DFT results

We ran r2SCAN on a Ga atom (bonded to 4 O; 2.86 Å from the defect) at interstitial H (charge -1; as a hydroxyl; nearest metals Ga at 2.4 Å, In at 2.8 Å, In at 2.8 Å, Ga at 2.9 Å and Zn at 2.9 Å) in low-density amorphous InGaZnO4 (5.53 g/cm³) (remark: not checked against measurements; a learned potential made the glass; it may ionize in a larger cell; metals trap two of the electrons, and in HSE06 such forms are almost never as stable as charge +1; includes a lasting rearrangement of the glass; without the cell's charged background, about 0.2 eV higher per unit of positive charge; with the core hole its sign may differ) and found that its initial-state Ga 1s core-level shift (CLS) from the mean Ga binding energy in the defect-free film is -0.46 eV and its change in the atom's initial-state Ga 1s binding energy on introducing the defect is -0.24 eV.